Calculated properties

cubic Ta₃Hg (Pm3̄m, #221) by DFT (PBEsol) (remark: doubtful: the cell is unstable against strain in DFT) => C11 159.4 GPa, C12 215.0 GPa, C44 74.40 GPa
NbP (Fm-3m) by DFT (PBE) => density of states within about 0.2 eV of the Fermi energy 0.756 states/eV per atom, G_VRH 78.98 GPa, VRH Young's modulus 205.3 GPa, C11 401.8 GPa, C12 55.33 GPa, C44 43.75 GPa
rhombohedral Pb₃SiS₈ (R3̄m, #166), (0001) plane strained biaxially by +1.6%, remaining dimensions unchanged by DFT (PBEsol) (remark: doubtful: it includes the strain energy of another functional's geometry) => energy relative to the unstrained structure -3.434 meV atom⁻¹
orthorhombic ordered PbS₀.₂₅Se₀.₇₅ (Pmm2, #25) by rev-vdW-DF2 (remark: doubtful) => electron effective mass 0.14 m_0
YAlN2 (P4/mmm), on the lattice of YScN2 by DFT (PBEsol) => average nearest-neighbor distance 2.337 Å, Al-site bond length averaged over the 6 nearest neighbours 2.342 Å
Al6As2PSb3 (Cm), +1.5% shear strain between [100] and [010] by DFT (PBEsol) => harmonic mean of the directional hole effective masses 0.209 m_0, energy relative to the unstrained structure 0.657 meV atom⁻¹, shear stress 0.548 GPa
hexagonal ReCrS₄ (P6̄m2, #187) by optB86b-vdW => theoretical band gap 0.00 eV
tetragonal BAlN₂ (P4̄m2, #115), -0.5% isotropic strain within the (001) plane by DFT (PBEsol) => lattice parameter a 2.783 Å, lattice parameter c 4.149 Å, volumetric mass density 3.402 g/cm3, average nearest-neighbor distance 1.689 Å, minimum first-shell distance around B 1.637 Å, largest B–ligand distance in the first coordination shell 1.637 Å